Within ωB97M-V/SMD//B3LYP-D4 with 12 explicit outer waters, the aqueous equilibrium [Ba(H2O)9]²⁺ + C4H4O6²⁻ ⇌ [Ba(C4H4O6)(H2O)6] + 3 H2O (ligand, in any protonation state: L-tartrate) (remark: this method missed its lab check; the method's mean absolute error on like measurements is 2.5 log units) is found to have a lg K for complex formation at 25 °C of 3.8 and a standard free energy of reaction (ΔG°_r, 25 °C) of -21.5 kJ mol⁻¹.
Randomly distributed S_Si substitutional defects in titanium disilicide (TiSi2) (Fddd) (concentration 18% on the silicon sublattice, 11.9 per 100 sites overall, frozen ions, orientationally averaged) was studied in LDA + Kubo-Greenwood on PBEsol geometries, where its residual resistivity ρ_0 equals 91.0 μΩ·cm and its residual electrical resistivity normalized by defect concentration equals 7.6 μΩ cm per % of sites.
Within binary-encounter-Bethe (BEB) theory on G0W0 levels//ωB97X-D3(BJ), gaseous PtCl2(CO) (name: carbonyldichloroplatinum) (remark: not checked against measurements) is found to have a total electron-impact ionization cross section at 10 eV of 0.00356 Å², a total electron-impact ionization cross section at 12 eV of 0.475 Å², a total electron-impact ionization cross section at 15 eV of 2.45 Å², a total electron-impact ionization cross section at 20 eV of 5.89 Å², a total electron-impact ionization cross section at 30 eV of 10.8 Å² and a total electron-impact ionization cross section at 50 eV of 14.7 Å².
A Ga atom (with a share of the trapped electrons; neighbours O at 1.86, 1.87 and 1.92 Å; nearest metal Zn at 2.62 Å; 1.54 Å from the defect) at an O vacancy (charge 0; the missing O was bonded to 2 Ga and 1 Zn; nearest metals Ga at 1.5 Å, Ga at 1.5 Å, Zn at 2.0 Å, Ga at 2.9 Å and Zn at 3.5 Å) in amorphous In-Ga-Zn-O (In:Ga:Zn = 1:3:2) was studied in HSE06 on r2SCAN geometries (remark: such values missed their lab check; a learned potential made the glass; the sign means little, as η is near 1), where its ⁷¹Ga quadrupolar coupling constant C_Q equals 12.8 MHz and its asymmetry parameter η of the electric field gradient tensor equals 0.85.
an intermediate of the gas-phase ligand exchange NiCl2 + AlI3 → NiClI + AlClI2 (triplet, with both the old and the new bonds) was studied in PW6B95-D3(BJ)//ωB97X-D3(BJ) (ωB97X-V for some structures) (remark: not checked against measurements), where its enthalpy minus the summed enthalpies of the isolated reactants, all at 298 K equals -180.2 kJ mol⁻¹.
Si–Ge bond oxidation in SiH2(GeH3)-GeH3 (SiGe cluster model) by aqueous Cl2 (microsolvated by 3 additional waters, 1 mol/L etchant, concerted oxidation) was studied in B3LYP-D4/C-PCM (remark: this method missed its lab check; ωB97M-V's barriers for Ge and SiGe are far above those from measured etch rates), where its ΔG(lower → upper point) at T = 25 °C using the barrier-determining pair from ωB97M-V equals 83.6 kJ mol⁻¹.
gaseous BHF2 (name: difluoroborane) was studied in G0W0@ωB97X-D3(BJ)//ωB97X-D3(BJ), where its ionization energy of occupied level 1, counted from the highest, degenerate levels grouped equals 14.5 eV, its ionization energy of occupied level 2, counted from the highest, degenerate levels grouped equals 16.2 eV, its ionization energy of occupied level 3, counted from the highest, degenerate levels grouped equals 17.8 eV, its ionization energy of occupied level 4, counted from the highest, degenerate levels grouped equals 18.5 eV and its ionization energy of occupied level 5, counted from the highest, degenerate levels grouped equals 19.1 eV.
An O atom (in C5H14OSbSeSi; bonded to C and Sb; accepting an H bond from O) of the adsorbed product of the step O-Sb(OEt)2* + Se(SiMe3)2 → O-Sb(OEt)(Se(SiMe3))* + SiMe3(OEt) (earlier: Sb(OEt)3 binds at O-H and loses OEt as EtOH) on α-cristobalite SiO2(101) with 4.9 Q³ silanols/nm² (adsorbed at a surface density of 0.61 × 10¹⁴ per cm²) was studied in r2SCAN on r2SCAN+rVV10 geometries (remark: the product may have lower forms; less sure, as electrons probably drifted into a level that the hole pulls down), where its final-state partial charge on O from Bader analysis, including the charge of the core hole equals -0.71 e and its ΔN_Bader of the adsorbate (core-hole state minus ground state, overestimates charge transfer) equals 0.14.
A defect pair of boron substituting for gallium and a nitrogen interstitial in gallium nitride (GaN) (q = -1, point group Cs) was studied in HSE06 at r2SCAN's lattice, where its shortest N–B bond length at the defect equals 1.445 Å.
Within harmonic transition-state theory on RPBE//rev-vdW-DF2, the Al(CH3)3* + CuCl* → Al(CH3)3Cl* + Cu* reaction on η2-phase CuAl(001) (Al/Cu-terminated, b < c < a) (remark: only an estimate, as no saddle converged; further bonds break past the saddle) is found to have a 200 °C forward rate constant per site at unit coverages, log10(k/s⁻¹) of 5.1, a 300 °C forward rate constant per site at unit coverages, log10(k/s⁻¹) of 6.5, a 400 °C forward rate constant per site at unit coverages, log10(k/s⁻¹) of 7.5 and a log10 of the reverse reaction rate per site in s⁻¹ at unit coverages and 300 °C of 8.9.
Within PBEsol, Zr substitution for Cu at the (112)[1-10] symmetric tilt GB in CuAl2 (θ phase) (one segregated atom for every 0.83 nm² of boundary) (remark: not checked against measurements; may depend strongly on the coverage; the fracture surfaces are metastable) is found to have an effect of solute on work of separation, per solute atom, Rice-Wang (positive = cohesion-enhancing, negative = embrittling), ground-state solute site on either fracture surface of -0.27 eV.
Within HSE06 on r2SCAN geometries, an In atom (bonded to 6 O at 2.10 to 2.29 Å) (the higher in coupling of 2 such) in amorphous In2O3 (defect-free, quenched sample 7) (remark: such values missed their lab check, which had only other elements; a learned potential made the glass) is found to have a C_Q(¹¹⁵In) of 272 MHz.
An O atom (bonded to 1 In and 3 Zn; 3.43 Å from the defect) at an O vacancy (charge +2; the missing O was bonded to 4 Zn; nearest metals Zn at 1.8 Å, Zn at 1.9 Å, Zn at 2.0 Å, Zn at 2.1 Å and Zn at 3.0 Å) in amorphous In-Zn mixed oxide with a molar In-to-Zn ratio of 1:3 was studied in HSE06 on r2SCAN geometries (remark: such values missed their lab check; a learned potential made the glass; the sign means little, as η is near 1), where its C_Q(¹⁷O) equals -2.38 MHz.
intergranular diffusion of F along the Σ5 (310)[001] symmetrical tilt boundary in fcc Cu was studied in RPBE (remark: the same calculation in r2SCAN missed its lab check), where its ΔE for moving the solute from its most stable bulk Cu site to the segregation site (negative = downhill) equals -0.94 eV.
Within ωB97M-V/SMD//B3LYP-D4 with no outer waters, aqueous [TeO(C3H2O4)(OH)4]²⁻ (octahedral, singlet, ligand bound by 1 carboxyl O; ligand, in any protonation state: malonate) is found to have a Wiberg bond order of the Te–O(carboxyl) bond of 0.36, a Te–O(oxo) Wiberg bond order of 0.94, a lowest Te–OH WBI of 0.56 and a largest Wiberg index between tellurium and any coordinated OH⁻ of 0.61.
the reactant complex of the gas-phase protolysis Ti(CH3)(NH2)Cl2 + NH3 → Ti(CH3)(NH2)2Cl + HCl (singlet) was studied in ωB97X-D3(BJ), where its interatomic distance R(Ti-Cl) for the bond cleaved during the reaction equals 2.26 Å, its Mayer bond order of the Ti–Cl bond broken in the reaction equals 0.98, its interatomic distance R(H-N) for the bond cleaved during the reaction equals 1.02 Å, its Mayer bond order of the H–N bond broken in the reaction equals 0.96, its Ti–N distance (bond formed in the reaction) equals 2.31 Å and its Ti–N Mayer BO (bond made in the reaction) equals 0.35.
Within G0W0@ωB97X-D3(BJ)//ωB97X-D3(BJ), gaseous SeMe(tBu) (name: (tert-butyl)(methyl)selenium) is found to have an ionization energy of occupied level 7, counted from the highest, degenerate levels grouped of 14.3 eV, an ionization energy of occupied level 8, counted from the highest, degenerate levels grouped of 14.8 eV, an ionization energy of occupied level 9, counted from the highest, degenerate levels grouped of 15.3 eV, an ionization energy of occupied level 10, counted from the highest, degenerate levels grouped of 15.7 eV and an ionization energy of occupied level 11, counted from the highest, degenerate levels grouped of 17.8 eV.
Within HSE06, interstitial O in a Mo(110)/m-HfO2(010)/Mo(110) stack (monoclinic HfO2 side of interface 1, 3.5 Å from the outer electrode plane, sheet density 9.4×10¹³ cm⁻²) (remark: one site in one model; the defect moves or rebonds away from this site; only its sign was checked against measurements) is found to have a ΔSBH for electrons (positive = increase in effective work function) of 0.07 eV.
Within rev-vdW-DF2 with HSE06 band edges, interstitial Mg in luzonite Ga3AlAs4 (P-43m) (an ordered alloy, with the pure elements as reservoirs) (remark: a lower state may be missing; not checked against measurements) is found to have a formation energy with the Fermi level at midgap of 1.35 eV and an equilibrium charge state for a mid-gap Fermi level of 2 e.
The etch step (*N)(*O)2Si(OH) + H2O(g) + H2O(g) → (*N)(*O)Si(OH)2 + *OH + H2O(g) (H2O breaking the Si-O back bond, with a second H2O as the proton's relay) on a-Si2N2O (1.7 NH2 nm⁻², 3.4 OH nm⁻², 3.4 NH nm⁻²) (initial coordination shell of the reacting Si: 3 O at 1.62, 1.63 and 1.63 Å plus 1 N at 1.71 Å, scissile bond 1.63 Å, supercell area 1.18 nm²) was studied in transition-state theory on r2SCAN+rVV10 (remark: this method missed its lab check on barriers; its edge-sharing tetrahedra may be unusually reactive; one patch of a glass that a learned potential made; one site of one small amorphous model; the products lie above the transition state; the surface is metastable, as it has a lower form), where its base-10 logarithm of the first-order rate constant in s⁻¹ for reaction of the adsorbed reactant at 25 °C equals -7.5, its base-10 logarithm of the first-order rate constant in s⁻¹ for reaction of the adsorbed reactant at 250 °C equals 0.4 and its base-10 logarithm of the first-order rate constant in s⁻¹ for reaction of the adsorbed reactant at 600 °C equals 4.6.
Calcium substituting for gallium in gallium phosphide (GaP) was studied in DD-RSH-CAM, where its minimum Ca–P interatomic distance in charge state +1 equals 2.71 Å, its Δr(Ca) from the lattice site, q = +1 equals 1.00 Å, its minimum Ca–P interatomic distance in charge state 0 equals 2.61 Å, its Δr(Ca) from the lattice site, q = 0 equals 0.69 Å, its minimum Ca–P interatomic distance in charge state -1 equals 2.58 Å and its Δr(Ca) from the lattice site, q = -1 equals 0.21 Å.
Within RPBE on r2SCAN geometries, potassium diffusing by the vacancy mechanism in nickel monosilicide (NiSi) (Pnma) (Si-substitutional, in a pair with V_Si, axes chosen so that c > a > b) (remark: not checked against measurements; the host rearranges differently round the pair and the lone vacancy) is found to have a solute–vacancy binding energy (positive = attractive) of 0.90 eV.
Ta(CH3)3Cl2 on the Si-terminated (10-12) surface of TaSi2 precovered with 13.8 H/nm² (slab cell with a surface area of 1.53 nm²) was studied in RPBE//rev-vdW-DF2 (remark: the same calculation in rev-vdW-DF2 missed its lab check on clean surfaces; it binds differently on the clean surface), where its shift in adsorption energy vs. the clean surface (positive if weaker) equals -0.51 eV.
Within r2SCAN ΔSCF on r2SCAN+rVV10 geometries, an F atom (in F2N; bonded to N; F-N 1.44 Å) of reacted NF3 (split into F2N (on N) and F (on Hf)) on aminated (001) surface of monoclinic HfO2 with 3.8 bridging NH2 and 3.8 bridging OH groups per nm² (adsorbed at a surface density of 0.95 × 10¹⁴ per cm²) (remark: its lab check passed, but had no case like this; the surface is metastable, as it has a lower form; other products may be lower; less sure, as electrons probably drifted into a level that the hole pulls down) is found to have an E_B(F 1s) (adsorbate-free surface E_vac = 0, calibrated to one experimental line) of 691.20 eV.